DFT results

## SOCl2 adsorbed on Ir(111), with a quarter layer of O in fcc hollows (2×2), coverage 0.98 per nm², intact
rev-vdW-DF2 results
remark: at best metastable, as a reacted form is lower in r2SCAN+rVV10
shortest adsorbate–surface S–Ir distance: 2.22 Å